DFT results

| formula | symmetry | theory | intrinsic coercive field [MV/cm] |
|---|---|---|---|
| MgZnO2 | Pna21 | a switching path (energies and Berry phases in r2SCAN) | 17.7 |
| RbLi2I3 | Pmn2_1, No. 31 | a switching path (energies and Berry phases in r2SCAN+rVV10) | 15.3 |
| LiMnF3 | P3c1, No. 158 | a switching path (energies and Berry phases in r2SCAN+U) | 85.6 |
| LaBiFe2O6 | R3, No. 146 | a switching path (energies and Berry phases in r2SCAN+U) | 7.5 |
| K3Bi3Ti4V2O18 | P2, No. 3 | a switching path (energies and Berry phases in r2SCAN) | 15.2 |
| LiNbO3-type FeScO3 | R3c, No. 161 | a switching path (energies and Berry phases in r2SCAN+U) | 32.7 |
| bismuth selenide bromide | Pnma, No. 62 | a symmetry test for polarity (on r2SCAN+D4's structure) | 0 |
| LiAl2VN4 | Pmn2_1, No. 31 | a switching path (energies and Berry phases in r2SCAN) | 31.2 |
| Bi4WMoO12 | P21 | a switching path (energies and Berry phases in r2SCAN) | 10.0 |
| K2BiTi2NbO9 | Pmm2, No. 25 | a switching path (energies and Berry phases in r2SCAN) | 10.9 |
| SrTi2SnO6 | Amm2, No. 38 | a switching path (energies and Berry phases in r2SCAN) | 20.1 |
| WMoO6 | Pc, No. 7 | a switching path (energies and Berry phases in r2SCAN+U) | 22.0 |
| Ge5P12Se5 | Pm, No. 6 | a switching path (energies and Berry phases in r2SCAN+rVV10) | 15.7 |
| Bi4MoTeO12 | P2_1, No. 4 | a switching path (energies and Berry phases in r2SCAN) | 1.9 |
| RbSbF4 | Ama2, No. 40 | a switching path (energies and Berry phases in r2SCAN) | 28.1 |
| ScSb(BO3)2 | R-3, No. 148 | a symmetry test for polarity (on r2SCAN's structure) | 0 |